DFT results

HBr adsorbed on hydroxylated α-Al2O3(1-102), with 4.1 terminal OH and 4.1 bridging OH per nm², coverage 0.82 per nm², intact / r²SCAN+rVV10 (remark: at best metastable, as a reacted form is lower in r2SCAN+rVV10) / shortest Br(adsorbate)-Al(surface) bond length: 2.83 Å / largest Δr(Br–H) upon adsorption: 0.013 Å